Computed values

Calculations on the reaction H* + H* → H2(g) (recombinative desorption) at the two atoms of one dimer (Si-H and Si-H) on otherwise clean Si(001)-2×1, strained by +3.0% in its plane (2.51 nm² cell) with r²SCAN+rVV10 yield a zero-point correction to the activation barrier of -0.11 eV and a ZPE correction to the reaction energy, with separated products as the final state of -0.16 eV.

Calculations on the etch step (*O)3Si(OH) + HF(g) + MeOH(g) → (*O)3SiF + CH3OH(g) + H2O(g) (HF replacing OH, with MeOH as the proton's relay) on amorphous SiO2 with 4.1 OH per nm² (at a site where one Si atom starts bonded to O at 1.59, O at 1.61, O at 1.64, O at 1.65 Å, 1.45 nm² cell) with r²SCAN+rVV10 (remark: one patch of a glass that a learned potential made; one site of one small amorphous model; the surface is metastable, as it has a lower form) yield a change in zero-point energy from the adsorbed state to the transition state of 0.01 eV, a change in zero-point energy from the separated reactants to the transition state of 0.15 eV, a zero-point-energy correction to the reactant co-adsorption energy before reaction of 0.14 eV and a ZPE correction to the reaction energy (separated reactants → separated products) of 0.00 eV.